First-principles data

At the PBEsol level, LiSrSF (space group P4/nmm) shows a second-order elastic constant C33 of 77.05 GPa, a second-order elastic constant C44 of 37.21 GPa, an isotropic Poisson ratio (VRH) of 0.240, a polycrystalline longitudinal sound velocity of 5.312 km s⁻¹, a polycrystalline shear wave velocity of 3.108 km s⁻¹ and an elastic-constant Debye temperature TD of 398.7 K.